Calculated properties

crystal  symmetry  functional  remark  result
scandium niobate (110) covered by pentatitanium trisilicide (10-10)  -  r2SCAN+rVV10  -  shortest distance across 1.93 Å; interface dipole 0.234 eV
lead selenide (100) on cobalt(II) oxide (100)  -  r2SCAN+rVV10 with HSE06 band edges  -  valence offset (film less substrate) 0.590 eV; conduction offset (film less substrate) -2.71 eV
Ba₂HfS₄(001) covered by magnesium(0001)  -  r2SCAN+rVV10  -  shortest distance across 2.52 Å; interface dipole 0.949 eV
lanthanum oxyselenide (01-11) covered by platinum(100)  -  r2SCAN+rVV10  -  shortest distance across 2.10 Å; interface dipole 1.92 eV
orthorhombic Ba₂CaP₂  Cmcm, #63  r2SCAN+rVV10  -  volume 33.0 Å³ per atom
Y₄C₅(110) covered by trinickel diselenide (01-12)  -  r2SCAN+rVV10  -  work of separation 1.72 J/m²; shortest distance across 1.78 Å; contact potential 1.31 eV
P63/mmc NiSb(10-11) on Cc Cu2SiSe3(010)  -  r2SCAN+rVV10  this method failed a lab check: work of separation  work of separation 1.29 J/m²
monoclinic gallium oxide (100) covered by MgBe₂N₂(10-11)  -  r2SCAN+rVV10  -  work of separation 1.75 J/m²; shortest distance across 1.68 Å; interface dipole -0.690 eV
barium bismuthate (10-1) on indium arsenide (110)  -  r2SCAN+rVV10 with HSE06 band edges  -  valence offset (film less substrate) -0.471 eV; conduction offset (film less substrate) -0.173 eV
strontium hafnate (001) on silver iodide (110)  -  r2SCAN+rVV10 with HSE06 band edges  -  valence offset (film less substrate) -1.69 eV; conduction offset (film less substrate) 1.78 eV
2D heterostructure cadmium bromide/In2Se3-down  -  r2SCAN+rVV10  -  binding energy 10.2 meV/Å²; spacing 3.55 Å; interface dipole -0.0264 eV
cadmium silicon arsenide (101) on indium nitride (11-20)  -  r2SCAN+rVV10 with HSE06 band edges  -  valence offset (film less substrate) 1.20 eV; conduction offset (film less substrate) 1.97 eV
palladium(001)/lithium gallate (010) stack  -  r2SCAN+rVV10  this method failed a lab check: a work of adhesion's change between two substrates  work of separation 1.52 J/m²; work of adhesion (at most twice the metal's surface energy) 1.52 J/m²; contact angle 106 degrees
Sr₃SnO(110) on a Sr₂GeSe₄(010) substrate  -  r2SCAN+rVV10 with HSE06 band edges  this method failed a lab check: a barrier's change between two metals on one substrate  electron barrier 1.16 eV; hole barrier 1.47 eV
lead sulfide (111) covered by tetragonal molybdenum dioxide (100)  -  r2SCAN+rVV10  -  shortest distance across 2.71 Å; interface dipole 1.62 eV
barium fluoride (111) covered by ruthenium dioxide (100), fit 3  -  r2SCAN+rVV10  this method failed a lab check: work of separation  work of separation 0.734 J/m²
zinc selenide (110) covered by zirconium oxysulfide (110)  -  r2SCAN+rVV10  -  work of separation 1.10 J/m²; shortest distance across 2.39 Å; interface dipole -0.412 eV
R-3m PtTe(0001) on P-3m1 CaZn2As2(0001)  -  r2SCAN+rVV10  this method failed a lab check: work of separation  work of separation 0.835 J/m²
cobalt disilicide (111) on an Al₅C₃N(0001) substrate  -  r2SCAN+rVV10 with HSE06 band edges  this method failed a lab check: a barrier's change between two metals on one substrate  electron barrier 0.897 eV; hole barrier 1.40 eV
Pmmn CuTe(001) on Cmc21 Bi2GeO5(110)  -  r2SCAN+rVV10 with HSE06 band edges  this method failed a lab check: a barrier's change between two metals on one substrate  electron barrier 2.28 eV; hole barrier 1.25 eV
P4/nmm HfSiS(001) on Fm-3m RbCl(100), fit 2  -  r2SCAN+rVV10  this method failed a lab check: work of separation  work of separation 0.217 J/m²
Ca₂ZnN₂(001) on magnesium sulfide (100), fit 2  -  r2SCAN+rVV10 with HSE06 band edges  -  valence offset (film less substrate) 2.14 eV; conduction offset (film less substrate) -0.101 eV
indium antimonide (111)B covered by NbAu₂(10-10), fit 3  -  r2SCAN+rVV10  -  shortest distance across 2.80 Å; interface dipole -0.644 eV
palladium diarsenide (111) covered by titanium digermanide (010)  -  r2SCAN+rVV10  -  work of separation 2.24 J/m²; shortest distance across 2.38 Å; contact potential -0.302 eV